Calculated properties

crystal & symmetry & system & theory & result \\
\hline
trigonal ordered Hg$_{0.375}$Zn$_{0.625}$S$_{0.75}$Te$_{0.25}$ & P3m1 & uniaxially strained by +1% along [0001], zero transverse strain & Stillinger-Weber (force field) & strain energy per atom 0.876 meV per atom; longitudinal stress in uniaxial tension (+) or compression (−) 1.159 GPa \\
PdZnO2 & R-3m & +3.6% shear strain between [1-100] and [0001] & PBEsol+DMFT & maximum dynamically screened moment of a d shell in the paramagnetic state 0.066 μ_B; maximum equal-time d-shell moment 0.944 μ_B; quasiparticle mass renormalization 1.074 \\